Task: estimate the LDA result for FeCo<sub>4</sub> (R-3m).
Answer: calculated band gap 0.00 eV

Q: What does PET-OMAD-S (machine-learned potential) give for Ca<sub>4</sub>In (I4/m)?
A: The volume per atom is 35.7 A^3/atom.

Q: What does PET-OMat-S (machine-learned potential) give for CuScSe<sub>2</sub> (I-42d)?
A: The bulk modulus B<sub>0</sub> is 58 GPa.

Q: What does GGA-PBEsol give for Ti<sub>3</sub>ZnO (P6<sub>3</sub>/mmc)?
A: The DOS within ~0.2 eV of E<sub>F</sub> is 0.954 states/eV per atom, the Hill shear modulus is 55.61 GPa, the aggregate Young's modulus Y (VRH) is 148.3 GPa, the C<sub>11</sub> is 246.3 GPa, the C<sub>12</sub> is 95.62 GPa and the C<sub>13</sub> is 100.6 GPa.

Task: estimate the r²SCAN result for Cd2ZnSe3 (I-4m2) (at 6 GPa).
Answer: ΔV/V<sub>0</sub> -8.412 %

Task: estimate the r²SCAN result for SrYAl2Ga2 (Imm2).
Answer: volume per atom 21.1 A^3/atom

Q: What does r²SCAN give for ordered Cd<sub>0.6</sub>Zn<sub>0.4</sub>S (R3m)?
A: The heat of formation is -0.86 eV atom⁻¹.

Task: estimate the GGA-PBEsol result for strontium hafnium oxide (C2/m).
Answer: volume per atom 14.9 A^3/atom